Calculated properties

At the DFT-PBEsol level, N migration along the hcp Ru (11-22)[1-100] symmetric tilt GB (remark: the same calculation in r2SCAN missed its lab check) shows a solute segregation energy from the preferred site in bulk ruthenium (negative for binding) of -0.77 eV.